Computed values

SrMg₂P₂O₈ (R3̄) / r2SCAN meta-GGA / mass per unit volume: 3.704 g/cm^3 / mean NN distance: 1.714 angstrom / a-axis length: 4.823 angstrom / length of lattice vector c: 21.78 angstrom / average Sr-site bond length (12 nearest neighbors): 2.875 angstrom
Hg₂Zn₂Se₃Te (R3m) / r2SCAN meta-GGA / mass per unit volume: 6.753 g/cm^3 / mean NN distance: 2.572 angstrom / a-axis length: 4.264 angstrom / length of lattice vector c: 41.99 angstrom / average Hg-site bond length (4 nearest neighbors): 2.657 angstrom
KRbSrZn₂Se₄ (Cm) / r2SCAN meta-GGA / mass per unit volume: 4.164 g/cm^3 / mean NN distance: 2.731 angstrom / a-axis length: 16.30 angstrom / unit cell dimension b: 4.210 angstrom / length of lattice vector c: 8.227 angstrom / angle β between the conventional lattice vectors a and c: 111.5 °
Ge₃C₅ (P1) / DFT (PBEsol) / mass per unit volume: 4.997 g/cm^3 / mean NN distance: 1.629 angstrom / a-axis length: 4.220 angstrom / unit cell dimension b: 4.549 angstrom / length of lattice vector c: 5.477 angstrom / average C-site bond length (4 nearest neighbors): 1.863 angstrom
ZrCuSn (P6̄m2) / r2SCAN meta-GGA / mass per unit volume: 8.044 g/cm^3 / mean NN distance: 2.702 angstrom / a-axis length: 4.415 angstrom / length of lattice vector c: 6.690 angstrom / minimum Sn–neighbor distance d_min: 2.582 angstrom
Sc₅FePo₆ (P3̄1m) / DFT (PBEsol) (remark: not the ground state) / mass per unit volume: 8.055 g/cm^3 / mean NN distance: 2.933 angstrom / a-axis length: 7.393 angstrom / length of lattice vector c: 6.684 angstrom / average Po-site bond length (6 nearest neighbors): 2.978 angstrom
GaAl₅N₅As (Cm) / r2SCAN meta-GGA / mass per unit volume: 3.996 g/cm^3 / mean NN distance: 1.944 angstrom / a-axis length: 13.89 angstrom / unit cell dimension b: 3.260 angstrom / length of lattice vector c: 6.594 angstrom / angle β between the conventional lattice vectors a and c: 103.3 °
V3HfCN3 (I4mm) / r2SCAN meta-GGA / mass per unit volume: 8.333 g/cm^3 / mean NN distance: 2.079 angstrom / a-axis length: 4.236 angstrom / length of lattice vector c: 8.559 angstrom / average V-site bond length (6 nearest neighbors): 2.120 angstrom